Crystal & Symmetry & System & Theory & Remark & Result \\
\hline
(100) tetragonal TaSi$_2$C$_3$ surface & I$\bar{4}$m2, tetragonal & slab thickness = 7.9 Å & DFT-PBEsol & - & electron work function 4.38 eV \\
tetragonal Pt$_3$NiAl$_4$ & P4/mmm, tetragonal & Cu substituting for Pt (14-fold site), site fraction 1/12 & SevenNet-l3i5 (machine-learned potential) & doubtful: it relaxed to a cell whose proportions differ from the given one's by over 8% & ΔE$_{sub}$ 1.45 eV \\
strontium ruthenium iron germanide (SrRuFeGe2) & I-4m2, No. 119 & neutral strontium monovacancy, pure-element reservoirs, 25-atom supercell & MACE-MPA-0 (machine-learned potential) & - & defect formation enthalpy ΔH$_f$ 3.17 eV \\
monoclinic Ti$_2$CoAl & Cm, monoclinic & vanadium substituting for Ti (3-fold site), site fraction 1/18 & DFT-r2SCAN & doubtful & net spin magnetization integrated over the cell 7.587 Bohr magnetons; maximum local spin moment 1.089 Bohr magnetons \\
triclinic ordered BeAl$_{0.5}$Ga$_{0.5}$SiN$_{3}$ & P1 & - & SCAN & doubtful: it includes the strain energy of another functional's geometry & mixing energy relative to BeAlSiN$_3$ and BeGaSiN$_3$ in the Cc structure 1.404 meV/atom \\
Ba2CaReO6 & I4/m & (100) surface, 5.9 Å film & DFT-r2SCAN & - & electron work function 2.31 eV \\
Fe4Ni5 & - & (100) film, about 11 Å thick ({110} on the underlying cubic axes) & DFT-HSE06 & - & magnetic moment per atom 1.84 Bohr magnetons per atom \\
(100) orthorhombic In$_4$GaP$_4$Sb surface & Imm2, orthorhombic & slab thickness = 8.4 Å & DFT-PBEsol & - & surface formation energy 0.60 J m⁻² \\
(100) tetragonal ZrPd$_2$Zn$_2$ surface & P4/mbm, tetragonal & slab thickness = 11.0 Å & DFT-r2SCAN & - & mean nearest-neighbor separation 2.619 angstrom; geometric slab thickness excluding atomic radii 9.626 angstrom; separation of the closest pair of atoms 2.524 angstrom \\
(10$\bar{1}$0) hexagonal BaCu$_2$In surface & P6$_3$/mmc, hexagonal & slab thickness = 3.9 Å & DFT-r2SCAN & doubtful & mean density of states in a window of roughly ±0.2 eV centred on E$_F$ 0.676 states/eV per atom \\
Sr4Fe3IrSi4 & P-4m2 & neutral Fe vacancy (site 3 of 3), 24-atom cell & DFT-PBEsol & - & mean outward displacement of first-shell atoms from the defect site 0.090 angstrom; maximum host-atom displacement 0.091 angstrom \\
molybdenum dioxide (MoO$_2$) & - & slab model of the (110) surface, roughly 10 Å in thickness, outermost O sites occupied by S & optB88-vdW & - & mean density of states in a window of roughly ±0.2 eV centred on E$_F$ 0.563 states/eV per atom \\